Computed values

- lithium metatantalate (R3c, No. 161), LiNbO<sub>3</sub>-type, (0001)[2-1-10] shear, other stress components relaxed: DFT-r2SCAN length of the most stretched Ta–O bond at 14% shear strain 2.427 angstrom, length of the most stretched Ta–O bond at 15.8% shear strain 2.511 angstrom, length of the most stretched Ta–O bond at 17.5% shear strain 2.606 angstrom